4H-Au, -0.75% uniaxial strain along [0001] by RPBE (remark: doubtful: the k-mesh, or the interpolation on it, may be too coarse) => density of states within about 0.2 eV of the Fermi level 0.294 states/eV per atom
Sr<sub>2</sub>ZrRuO<sub>6</sub> [I4/m, #87] by DFT-PBEsol => density of states within about 0.2 eV of the Fermi level 0.268 states/eV per atom, spin polarisation near the Fermi level -93.96 %, largest spin moment on one atom 1.389 μB
TiMoN [I-4m2], -0.8% biaxial strain in the (001) plane by LAK => density of states within about 0.2 eV of the Fermi level 0.420 states/eV per atom
MoN [P-6m2], on the lattice of NbN by AM05 => density of states within about 0.2 eV of the Fermi level 0.590 states/eV per atom, mean Fermi velocity 5.779 10⁵ m/s